PBEsol predicts that Pt_Pd in PdCo3SiGe3 (#8) (sublattice concentration 1/4) has a substitution energy of -0.05 eV.
PET-OMAD-S+D3(BJ) (machine-learned potential) predicts that Bi_Se (site 5 of 5) in Ga5Al3Te3Se5 (#156) (sublattice concentration 1/15) has a substitution energy of 1.65 eV.
LDA gives N_O (site 1 of 3) in cadmium gallium oxide (CdGa2O4) (#40) (sublattice concentration 1/24) (remark: doubtful: it includes the strain energy of another functional's geometry) a substitution energy of 4.71 eV.
AM05 gives Sb_Si (site 4 of 8) in GeSi2 (#6) (sublattice concentration 1/16) (remark: doubtful: it includes the strain energy of another functional's geometry) a substitution energy of 0.87 eV.
HSE06 gives Zn_Li in K2LiSb (#63) (sublattice concentration 1/8) (remark: doubtful) a substitution energy of 1.21 eV.
HSE06 predicts that Cs substituting for Rb (next to 1 S and 5 Se) in Rb2Sb2SSe3 (P1) (1 in 8) has a substitution energy of -0.02 eV.
r2SCAN+SOC predicts that Pb substituting for In (site 1 of 2) in Au12CuIn3 (P4/mmm) (1 in 6) (remark: doubtful: it includes the strain energy of another functional's geometry) has a substitution energy of 1.15 eV.
r2SCAN+SOC gives Hf substituting for Sc (14-fold site) in Sc3VRu4 (P4/mmm) (1 in 12) (remark: doubtful: it includes the strain energy of another functional's geometry) a substitution energy of -0.59 eV.
PBEsol+D3 predicts that Ga substituting for Si in Mg3ZnSi2O8 (P-3m1) (1 in 6) (remark: doubtful: it includes the strain energy of another functional's geometry) has a substitution energy of 5.18 eV.
PBEsol gives B_Ge in GeCu2O4 (#15) (sublattice concentration 1/4) (remark: doubtful: it relaxed to a cell whose proportions differ from the given one's by over 8%) a substitution energy of -0.24 eV.
r2SCAN+D4 predicts that Bi_Se in Ba2Ag2SeTeF2 (#99) (sublattice concentration 1/4) (remark: doubtful: it includes the strain energy of another functional's geometry) has a substitution energy of 2.46 eV.
LDA predicts that Li substituting for Cu in ZrCuGaGe (P4/nmm) (1 in 8) (remark: doubtful: it includes the strain energy of another functional's geometry) has a substitution energy of -0.20 eV.
r2SCAN gives Cu_Zn (next to 4 Co and 8 Zn) in MnCoZn2 (#99) (sublattice concentration 1/16) a substitution energy of 0.11 eV.
r2SCAN predicts that Au substituting for Pt in Mn2PtNi5 (Pbam) (1 in 4) has a substitution energy of 0.72 eV.
optB88-vdW predicts that Zn substituting for Pt in Mg6PtIn2 (P31m) (1 in 6) (remark: doubtful: it includes the strain energy of another functional's geometry) has a substitution energy of 1.90 eV.
r2SCAN predicts that La_Ca (next to 6 As and 6 Cu) in Ca3Cu2Ni2As4 (#164) (sublattice concentration 1/9) has a substitution energy of -0.44 eV.
r2SCAN+SOC gives Ga_Sn (site 2 of 2) in NbMoSn2S8 (#25) (sublattice concentration 1/4) (remark: doubtful: it includes the strain energy of another functional's geometry) a substitution energy of 0.35 eV.
r2SCAN gives Pt_Ni in nickel orthogermanate (Ni2GeO4) (#141) (sublattice concentration 1/8) a substitution energy of 4.23 eV.
PBEsol gives Al_Y (site 2 of 2) in Gd3YO6 (#148) (sublattice concentration 1/4) a substitution energy of 2.38 eV.
HSE06+D3(BJ) predicts that Se_Te (site 5 of 5) in ordered Hf0.2Ti0.8Te2 (#164) (sublattice concentration 1/30) (remark: doubtful: it includes the strain energy of another functional's geometry) has a substitution energy of -0.59 eV.
r2SCAN+rVV10 predicts that Co_Pd in PdTeI (#131) (sublattice concentration 1/8) has a substitution energy of 0.25 eV.
rVV10 predicts that Rh_Pt (site 4 of 4) in ordered PtS0.25Se1.75 (#156) (sublattice concentration 1/12) has a substitution energy of -0.26 eV.
MACE-MPA-0 (machine-learned potential) gives Sb_V in VWMoMn (#216) (sublattice concentration 1/8) a substitution energy of 1.44 eV.
PBEsol predicts that S_N in GaAlNP (#26) (sublattice concentration 1/8) has a substitution energy of 0.41 eV.
HSE06 gives Zr_Ta (8-fold site) in Ta2NbW4 (#8) (sublattice concentration 1/8) (remark: doubtful: it includes the strain energy of another functional's geometry) a substitution energy of 1.04 eV.
PBEsol gives Zn_Pt (site 3 of 3) in Y2Pt3Pd3 (#47) (sublattice concentration 1/12) a substitution energy of -0.03 eV.
SevenNet-0 (machine-learned potential) predicts that Sc_Zr in Zr2RuPt3Si4 (#115) (sublattice concentration 1/8) has a substitution energy of -0.37 eV.
PET-OMat-S (machine-learned potential) predicts that Au substituting for Mo in Mo3Te4 (R-3) (1 in 12) has a substitution energy of 1.19 eV.
r2SCAN+rVV10 predicts that Ag_Ca in CaLa2Se4 (#10) (sublattice concentration 1/4) has a substitution energy of 5.31 eV.
r2SCAN+D3(BJ) predicts that Cl_P in Nb4InC2P (#187) (sublattice concentration 1/4) has a substitution energy of 1.33 eV.
HSE06+D3(BJ) gives P_S (site 4 of 4) in VSn3S4Te4 (#156) (sublattice concentration 1/12) (remark: doubtful) a substitution energy of 1.78 eV.
SevenNet-0+D3(BJ) (machine-learned potential) gives Ba_La (site 3 of 4) in lanthanum diphosphide (LaP2) (#9) (sublattice concentration 1/8) a substitution energy of 1.48 eV.